gaseous WCl3Br2, name: dibromotrichlorotungsten | ωB97M-V//ωB97X-D3(BJ) (remark: not checked against measurements) | vertical first electron affinity: 3.31 eV | adiabatic electron affinity E_ea: 3.70 eV